When BaSr2Ti3O9 (P4/mmm) (-0.8% biaxial strain in the (001) plane) is calculated with PET-OMat-S (machine-learned potential), the V/N is 12.4 Å3/atom.

We ran DFT (PBE) on Sn2CdSe3 (P-3m1) and found that its V/N is 26.5 Å3/atom.